Computed values

- V_Al–H complex near the a-Al₂O₃/a-InGaZnO₄ interface, within non-crystalline Al₂O₃, 1.8 Å from interface no. 1: DFT-HSE06 (remark: one site in one model; the passivant doesn't stay bonded at the defect; its depth differs with its charge; not checked against measurements) E_bind (> 0 if bound) relative to interstitial H 5.2 Å into amorphous Al₂O₃, EF at VBM (a-InGaZnO₄) 0.55 eV